DFT results

## Cu$_2$InSe$_2$S (No. 9), (010) slab, d$_{slab}$ = 17.6 Å
HSE06 hybrid DFT results
density of states within about 0.2 eV of the Fermi level: 0.419 states/eV per atom

## beta-Mn-type Mo$_3$Al$_2$C, (001) slab, d$_{slab}$ = 3.4 Å
HSE06 hybrid DFT results
density of states within about 0.2 eV of the Fermi level: 0.543 states/eV per atom

## La$_2$O (No. 123), (110) slab, d$_{slab}$ = 5.1 Å
BLYP results
density of states within about 0.2 eV of the Fermi level: 0.870 states/eV per atom

## Hf$_2$PdAu$_3$ (No. 99), (110) slab, d$_{slab}$ = 9.9 Å
r2SCAN+rVV10+SOC results
density of states within about 0.2 eV of the Fermi level: 0.473 states/eV per atom